Simulation summary

Compound, Space group, System, Functional, Calculated bandgap [eV]
TaNbSe, P4mm, "P4mm ordering, 27% unlike pairs", HSE06+D3(BJ), 0.00
BaSiS₃, C2/m, same cell size and shape as BaSiSe₃, DD-RSH-CAM, 4.90
Ni₄CuSn₂Sb, I4/mmm, -, GGA-PBEsol, 0.00
Li₂TaO₃, C2/m, Immm ordering, SCAN+rVV10, 0.00
InGe₂Te₃, Immm, "biaxial ε_∥ = +1.5%, (001) plane", GGA-PBEsol, 0.00
Fe5Ga, C2/m, no spin, r2SCAN+rVV10, 0.00
LiBa2CuP2, P-6m2, -, PBE0-1/3, 2.24
TaTiPtSe6, Cm, at 2 GPa, HSE, 0.00